Computed values

polar orthorhombic (Pca21) Hf0.5Zr0.5O2 with Ti on 9.38% of the cation sites, stress-free, one quasi-random Zr15Hf14Ti3O64 cell, single domain, axis 1 the long one and 3 along the polarization as counted from fluorite
functional: HSE06 hybrid DFT
remark: not checked against measurements
33 component of the piezoelectric stress tensor e: -1.73 C/m2
31 component of the piezoelectric stress tensor e: -3.09 C/m2
32 component of the piezoelectric stress tensor e: -1.97 C/m2
15 component of the piezoelectric stress tensor e: -0.60 C/m2
24 component of the piezoelectric stress tensor e: 0.59 C/m2

Gd-doped wurtzite GaN with Gd on 16.7% of cation sites, (0001) monodomain film, in-plane biaxial strain -3%, a single quasi-random Ga40Gd8N48 configuration
functional: r2SCAN meta-GGA
remark: not checked against measurements
33 component of the piezoelectric stress tensor e: 0.49 C/m2
31 component of the piezoelectric stress tensor e: -0.67 C/m2
15 component of the piezoelectric stress tensor e: -0.54 C/m2
effective piezoelectric stress coefficient e31,f of a clamped film: -0.85 C/m2

polar o-Hf0.5Zr0.5O2 co-doped on the cation sublattice with Ga (9.38%) and V (9.38%), cell and ions relaxed to zero stress, single Hf13Zr13Ga3V3O64 SQS cell, single-domain state, 1 along the long axis, 3 along P measured from the fluorite phase
functional: GGA-PBEsol
remark: not checked against measurements
33 component of the piezoelectric stress tensor e: -1.28 C/m2
31 component of the piezoelectric stress tensor e: -2.82 C/m2
32 component of the piezoelectric stress tensor e: -1.82 C/m2
15 component of the piezoelectric stress tensor e: -0.59 C/m2
24 component of the piezoelectric stress tensor e: 0.67 C/m2

Ca-Ti co-doped wurtzite AlN with 8.33% Ca and 8.33% Ti on the cation sites, (0001) monodomain film, in-plane biaxial strain +3%, a single quasi-random Al40Ca4Ti4N48 configuration
functional: r2SCAN+rVV10
remark: not checked against measurements
33 component of the piezoelectric stress tensor e: 2.47 C/m2
31 component of the piezoelectric stress tensor e: -0.41 C/m2
15 component of the piezoelectric stress tensor e: -0.12 C/m2
effective piezoelectric stress coefficient e31,f of a clamped film: -1.67 C/m2

wurtzite Al0.75Sc0.25N with Ca on 8.33% of the cation sites and Zr on 8.33% of the cation sites, stress-free, one quasi-random Al28Sc12Zr4Ca4N48 cell, single domain
functional: r2SCAN meta-GGA
remark: not checked against measurements
33 component of the piezoelectric stress tensor e: 2.53 C/m2
31 component of the piezoelectric stress tensor e: -0.70 C/m2
15 component of the piezoelectric stress tensor e: -0.26 C/m2
effective piezoelectric stress coefficient e31,f of a clamped film: -2.37 C/m2

Sr-Zr co-doped wurtzite AlN with 4.17% Sr and 4.17% Zr on the cation sites, stress-free, Al44Sr2Zr2N48 SQS supercell, one configuration, monodomain
functional: DFT-LDA
remark: not checked against measurements
33 component of the piezoelectric stress tensor e: 1.84 C/m2
31 component of the piezoelectric stress tensor e: -0.65 C/m2
15 component of the piezoelectric stress tensor e: -0.40 C/m2
effective piezoelectric stress coefficient e31,f of a clamped film: -1.34 C/m2

wurtzite Ga0.75Sc0.25N with Lu on 2.08% of the cation sites, stress-free, one quasi-random Ga35Sc12LuN48 cell, single domain
functional: DFT-LDA
remark: not checked against measurements
33 component of the piezoelectric stress tensor e: 1.64 C/m2
31 component of the piezoelectric stress tensor e: -0.55 C/m2
15 component of the piezoelectric stress tensor e: -0.29 C/m2
effective piezoelectric stress coefficient e31,f of a clamped film: -1.34 C/m2

Zn-Mo co-doped wurtzite AlN with 6.25% Zn and 2.08% Mo on the cation sites, stress-free, Al44Zn3MoN48 SQS supercell, one configuration, monodomain
functional: r2SCAN meta-GGA
remark: not checked against measurements
33 component of the piezoelectric stress tensor e: 1.48 C/m2
31 component of the piezoelectric stress tensor e: -0.58 C/m2
15 component of the piezoelectric stress tensor e: -0.28 C/m2
effective piezoelectric stress coefficient e31,f of a clamped film: -1.02 C/m2